crystal; symmetry; functional; E_f [eV per atom]; measured
layered NbLiO₂; -; HSE06; -2.49; -
alpha-Na₂CO₃; -; r2SCAN; -1.85; Na2CO3 (C2/m): formation enthalpy -1130 kJ/mol (298 K)
orthorhombic NbAcO₄; Cmc2₁; HSE06; -3.24; -
GaGe2; I41/amd; r2SCAN; 0.08; -